r2SCAN on HSE06 geometries gives Y_Hf–H_i in HfO2 (No. 29) (charge -1, spin 1/2, about C1 symmetry, nucleus: O with 1 H at 1.53 Å, 2 Hf at 2.07 to 2.14 Å and 1 Y at 2.19 Å, 1.53 Å from the atom with the most spin) (remark: this charge is never the stable one; the electron may be partly the host's own) a quadrupole coupling eQVzz/h of ¹⁷O of -3.99 MHz and a net spin on the atom (in its Voronoi cell) of 0.265 electrons.

r2SCAN on HSE06 geometries gives a vanadium atom occupying a hafnium lattice site in hafnon (HfSiO4) (charge 0, spin 1/2, about D2d symmetry, nucleus: O with 1 Si at 1.63 Å, 1 V at 2.05 Å and 1 Hf at 2.27 Å, 2.05 Å from the atom with the most spin, mean of 4 alike) (remark: the sign means little, as η is near 1) a quadrupole coupling eQVzz/h of ¹⁷O of -4.04 MHz.

r2SCAN on HSE06 geometries gives Al on Ge's site next to Si on Ge's site in α-quartz GeO2 (P3121) (charge +1, spin 1, about C1 symmetry, nucleus: O with 1 Si at 1.60 Å and 1 Ge at 1.76 Å, 4.94 Å from the atom with the most spin) a quadrupole coupling eQVzz/h of ¹⁷O of -5.73 MHz and a net spin on the atom (in its Voronoi cell) of 0.079 electrons.

r2SCAN on HSE06 geometries gives the point defect Au_Sn in rutile SnO2 (No. 136) (charge 0, spin 1/2, about C2h symmetry, nucleus: O with 2 Sn at 2.01 to 2.02 Å and 1 Au at 2.20 Å, 2.2 Å from the atom with the most spin, mean of 2 alike) a quadrupole coupling eQVzz/h of ¹⁷O of 7.53 MHz and a net spin on the atom (in its Voronoi cell) of 0.213 electrons.

r2SCAN on HSE06 geometries predicts that Y on Hf's site in HfZrO4 (Pc) (polar orthorhombic phase, Hf and Zr in alternate (001) planes, charge 0, spin 1/2, about C1 symmetry, nucleus: O with 1 Hf at 2.02 Å, 1 Zr at 2.14 Å and 1 Y at 2.43 Å, 2.36 Å from the atom with the most spin) (remark: a lower, rearranged state exists; the defect's images may have set the spin's place) has a quadrupole coupling eQVzz/h of ¹⁷O of -5.08 MHz and a net spin on the atom (in its Voronoi cell) of 0.326 electrons.

r2SCAN on HSE06 geometries predicts that Mg_Si–O_i in 4H-SiC (4H polytype, charge -1, spin 1/2, on the quasi-cubic site of Si, about Cs symmetry, nucleus: O with 1 C at 1.35 Å, 1 Si at 1.63 Å and 1 Mg at 1.94 Å, part of the defect, 1.35 Å from the atom with the most spin) has a quadrupole coupling eQVzz/h of ¹⁷O of -7.78 MHz and a net spin on the atom (in its Voronoi cell) of 0.092 electrons.

r2SCAN on HSE06 geometries predicts that the point defect Ni_La in hexagonal La2O3 (No. 164) (charge -1, spin 1, about C3v symmetry, nucleus: O with 1 Ni at 2.00 Å and 3 La at 2.33 Å, 2.0 Å from the atom with the most spin) has a quadrupole coupling eQVzz/h of ¹⁷O of -3.47 MHz and a net spin on the atom (in its Voronoi cell) of 0.088 electrons.

DD-PBE0 on HSE06 geometries predicts that Zr_Al–Zr_Al in α-Al2O3 (No. 167) (charge +1, spin 1/2, about D3 symmetry, nucleus: O with 3 Al at 1.85 to 2.00 Å and 1 Zr at 2.02 Å, 2.02 Å from the atom with the most spin, mean of 6 alike) (remark: the sign means little, as η is near 1) has a quadrupole coupling eQVzz/h of ¹⁷O of 2.48 MHz.

PBEsol on HSE06 geometries predicts that the point defect Al_Y in cubic Y2O3 (No. 206) (charge -1, spin 1/2, on the Y site with 6 O at a mean 2.28 Å, about C1 symmetry, nucleus: O with 4 Y at 2.21 to 2.28 Å, 4.14 Å from the atom with the most spin) (remark: the sign means little, as η is near 1) has a quadrupole coupling eQVzz/h of ¹⁷O of -0.83 MHz.

r2SCAN on HSE06 geometries gives the point defect Te_O in m-ZrO2 (charge +1, spin 1/2, on the O site with 3 Zr at a mean 2.09 Å, about C1 symmetry, nucleus: O with 4 Zr at 2.18 to 2.30 Å and 1 O at 2.51 Å, 2.88 Å from the atom with the most spin) (remark: this charge is never the stable one; the sign means little, as η is near 1) a quadrupole coupling eQVzz/h of ¹⁷O of -0.69 MHz.

r2SCAN on HSE06 geometries gives Al_Si–Sn_Si in quartz (SiO2) (No. 154) (charge +1, spin 1, about C1 symmetry, nucleus: O with 2 Si at 1.59 to 1.64 Å, 4.72 Å from the atom with the most spin) (remark: HSE06, which gave the structure, may spread the hole too far) a quadrupole coupling eQVzz/h of ¹⁷O of -4.28 MHz and a net spin on the atom (in its Voronoi cell) of 0.095 electrons.

PBEsol on HSE06 geometries predicts that the point defect Ta_Ga in monoclinic Ga2O3 (charge +1, spin 1/2, on the Ga site with 6 O at a mean 2.00 Å, about Cs symmetry, nucleus: O with 2 Ga at 1.85 to 1.97 Å and 1 Ta at 2.01 Å, 2.01 Å from the atom with the most spin, mean of 2 alike) (remark: sensitive to the k-mesh; the sign means little, as η is near 1) has a quadrupole coupling eQVzz/h of ¹⁷O of -3.10 MHz.